Simulation summary

Compound	Symmetry	Case	Theory	Remark	Result
amorphous In-Zn-O with In:Zn = 1:1	-	In atom (neighbours O at 2.06, 2.11, 2.14, 2.26 and 2.38 Å; nearest metal In at 3.37 Å; 3.55 Å from the defect) at an O vacancy (charge +2; the missing O was bonded to 4 In; nearest metals In at 2.3 Å, In at 2.5 Å, In at 2.7 Å, In at 2.8 Å and Zn at 3.1 Å)	LAK on r2SCAN geometries	such values missed their lab check, which had only other elements; a learned potential made the glass; includes a lasting rearrangement of the glass	quadrupole coupling C_Q of ¹¹⁵In 329 MHz; field-gradient asymmetry η 0.75
orthorhombic Hf0.5Zr0.5O2 between TiN(111) electrodes	-	interstitial H (1.8 Å into the orthorhombic Hf0.5Zr0.5O2 from the electrode's outer plane that the polarization points away from; nearest its centre are H at 0.0 Å, Ti at 1.8 Å and Hf at 2.0 Å) in a stack	PBEsol on r2SCAN geometries	atoms' shifts narrowly missed their lab check; one small model of the interface; the stack's own moments are left out	initial-state N 1s binding-energy shift caused by the defect (one atom 3.6 Å from the defect's centre) 0.00 eV; initial-state Hf 4f binding-energy shift caused by the defect (one atom 3.6 Å from the defect's centre) -0.01 eV; initial-state Zr 3d binding-energy shift caused by the defect (one atom 3.7 Å from the defect's centre) -0.01 eV
Pt₂Si	I4/mmm	free-standing [110] nanowire (d = 0.8 nm), 18 atoms per repeat, as Pt12Si6	PBEsol on rescaled r2SCAN geometries	not checked against measurements	excess energy over the bulk crystal (0 K) 0.932 eV/atom; excess energy per nominal surface area (0 K) 1.94 J/m²
amorphous In-Zn-O with In:Zn = 5:1	-	In atom (bonded to 5 O at 2.07 to 2.23 Å), defect-free, quenched sample 5	HSE06 on r2SCAN geometries	such values missed their lab check, which had only other elements; a learned potential made the glass	quadrupole coupling C_Q of ¹¹⁵In -158 MHz
hydroxylated wurtzite ZnO(0001) with a bridging OH density of 5.6 × 10¹⁴ cm⁻²	-	C atom (in C5H7O2; bonded to 3 H and C; one of 2 alike) of reacted acetylacetone (enol) (split into C5H7O2 (on Zn) and H (on O)), coverage 0.92 per nm²	HSE06 ΔSCF on r2SCAN+rVV10 geometries	not checked against measurements; the slab has an unscreened polarization field; other products may be lower	core-level C 1s binding-energy shift (relative to C bonded to 3 H and C in gaseous Hacac, a mean over 2 such atoms) -2.02 eV
InAlP2 (P-4m2) with Mg on 12.5% of the Al sites (1.4×10²¹ cm⁻³)	-	ordered alloy, periodic array of neutral dopants, at the undoped r2SCAN lattice, no spin-orbit coupling	r²SCAN	the same calculation in HSE06 missed its lab check	optical effective mass along c (undoped host with as many holes in rigid bands) 0.723 m_e; optical effective mass perpendicular to c (undoped host with as many holes in rigid bands) 0.680 m_e
C	Fd3̄m	Sn–Mg complex (Sn_C–Mg_C), charge +2, spin 1, about C3v symmetry, nucleus: Mg with 9 C at 1.82 to 2.05 Å and 1 Sn at 2.25 Å, part of the defect, 3.73 Å from the atom with the most spin	r2SCAN on HSE06 geometries	probably depends on the cell's size	quadrupole coupling eQVzz/h of ²⁵Mg 5.64 MHz; net spin on the atom (in its Voronoi cell) 0.026 electrons
β-Ga₂O₃	C2/m	vacancy–Li complex (v_O–Li_Ga), charge +2, spin 1, on the Ga site with 4 O at a mean 1.84 Å and the O site with 3 Ga at a mean 1.91 Å, about Cs symmetry, nucleus: Ga with 6 O at 1.92 to 2.06 Å, 2.02 Å from the atom with the most spin, mean of 2 alike	HSE	the sign means little, as η is near 1	quadrupole coupling eQVzz/h of ⁶⁹Ga 11.3 MHz; field-gradient asymmetry η 0.90
α-cristobalite SiO2(101) with 4.9 single silanols per nm²	-	band of the Hf-O stretch of OH bonded to Hf (the higher in wavenumber of 2 such; one mode per cell) at the reacting site before the step Hf-O-H* + SiMe3(NMe2) → Hf-O-SiMe3* + HNMe2 (earlier: HfCl4 binds at O-H and loses Cl as HCl, then H2O replaces the grafted group's Cl with OH, releasing HCl (three times)), 1.6 nm² cell	rev-vdW-DF2	such values missed their lab check in r2SCAN+rVV10; less sure, as it couples to atoms that were held	harmonic wavenumber 681 cm-1
cubic Y₂O₃	Ia3̄	N–Ca complex (N_O–Ca_Y), charge -1, spin 1/2, on the Y site with 6 O at a mean 2.28 Å, about C1 symmetry, nucleus: Ca with 5 O at 2.29 to 2.41 Å and 1 N at 2.51 Å, part of the defect, 2.51 Å from the atom with the most spin	PBEsol on HSE06 geometries	-	quadrupole coupling eQVzz/h of ⁴³Ca 1.99 MHz; net spin on the atom (in its Voronoi cell) 0.032 electrons
adsorbed niobium cluster of 2 atoms on clean monoclinic HfO₂(1̄11)	-	-	r2SCAN+rVV10	this method missed its lab check; reactions weren't searched for, so a lower one may exist	energy of a form that breaks surface bonds, relative to the lowest intact form -0.01 eV
Janus monolayer SiGeS₂ of SnS type with Si–S in the top sublayer and Ge–S in the bottom sublayer	-	in a form with the polar displacement along the diagonal, on its own relaxed lattice	r2SCAN+rVV10	not checked against measurements; the gap closes away from the polar form, so it's sensitive to the k-mesh	energy relative to the polar form 287.01 meV per 4-atom cell